We ran r2SCAN+rVV10 on Se4VZr (C2/m) (remark: metallic, and in good metals electrons carry most of the heat) and found that its ratio of bulk modulus to shear modulus is 1.73, its longitudinal elastic wave velocity (v_l) is 3.37 km/s, its transverse sound velocity is 1.93 km/s, its mean acoustic wave velocity is 2.14 km/s, its T_D is 224 K and its κ_min is 0.50 W m-1 K-1.

We ran r2SCAN+rVV10 shifted to the HSE06 gap on barberiite (BF4H4N) and found that its direct absorption edge (α = 1 μm⁻¹) is 10.95 eV, its computed E_onset − E_g is 0.64 eV, its direct absorption edge (α = 10 μm⁻¹) is 11.31 eV, its direct contribution to the absorption coefficient at 589 nm is 0.00 per μm and its photovoltaic efficiency limit of a 0.5 μm film from direct optical transitions is 0.0 %.

When Ag2Au3In (Pmmn) is calculated with r2SCAN, the formation energy is -0.10 eV atom⁻¹.

We ran r2SCAN with spin–orbit coupling on Pt3Se8V2 (Pbam) and found that its VB spin splitting is 0.00 meV, its VB spin-splitting coefficient α is 0.00 eV Å, its conduction-band spin splitting is 0.00 meV and its spin-splitting parameter α of the conduction band is 0.00 eV Å.

When MoNi3Pt (P-1) is calculated with r2SCAN, the total magnetic moment per atom is 0.22 μB per atom.

We ran r2SCAN on PdRhScSn (F-43m) and found that its bulk modulus B_0 is 154 GPa.

We ran r2SCAN on Sb2Sc5Si2 (Cmce) and found that its Drude plasma frequency is 1.89 eV, its RMS Fermi velocity is 2.00 ×10⁵ m/s, its electrical resistivity times electron MFP is 30.7 ×10⁻¹⁶ Ω m², its minimum unscreened plasma frequency is 1.31 eV, its highest plasma frequency ω_p in any direction is 2.19 eV and its product of bulk resistivity and mean free path (ρ_0λ) along the optimal axis is 25.9 ×10⁻¹⁶ Ω m².

When CsKTe5 (Cm) is calculated with r2SCAN+rVV10, the 5p orbital population per Cs atom (occupied states) is 6.0, the normalized first moment of the occupied Cs 5p projected density of states about the VBM is -8.68 eV, the 3p orbital population per K atom (occupied states) is 6.0, the normalized first moment of the occupied K 3p projected density of states about the VBM is -14.58 eV, the 5s orbital population per Te atom (occupied states) is 1.9 and the normalized first moment of the occupied Te 5s projected density of states about the VBM is -11.04 eV.

When the 121Sb Mössbauer spectrum of LaY4Sb5 (Immm) is calculated with r2SCAN+rVV10, the mean isomer shift δ with respect to InSb is 1.37 mm/s.

We ran r2SCAN on Au4Ga2SnSr (R-3m) and found that its interband imaginary permittivity ε″ at 3 eV is 8.3 and its interband imaginary permittivity ε″ at 5 eV is 3.9.

We ran r2SCAN+rVV10 shifted to the HSE06 gap on AsP2Sr3 (P-62m) and found that its refractive index for 589 nm light polarised normal to the c axis is 2.76 and its refractive index along the c axis at 589 nm is 3.83.

When Hf2Pt9Sb (P4/mmm) is calculated with r2SCAN, the L* value is 80, the colour parameter a* is -1, the CIELAB b* is -1 and the C*_ab is 2.

We ran r2SCAN on Cu2Sr2Zn15 (R-3m) and found that its interband imaginary permittivity ε″ at 3 eV is 12 and its interband imaginary permittivity ε″ at 5 eV is 4.2.

When Fe4PdPt3 (Pmmm) is calculated with r2SCAN, the formation energy is -0.29 eV atom⁻¹.

We ran r2SCAN on HfNi2ScSn2 (P3m1) and found that its volume-normalized absorption cross section of a small nanosphere in water (400–700 nm) is 12 μm²/μm³ and its volume-normalized absorption cross section of a small nanosphere in water (700–1350 nm) is 4.3 μm²/μm³.

When gamma2-Al8Mn5 (R3m) is calculated with r2SCAN, the C11 is 169 GPa, the C12 is 49.6 GPa, the C13 is 44.1 GPa, the C33 is 169 GPa, the C44 is 64.5 GPa and the C14 is -3.3 GPa.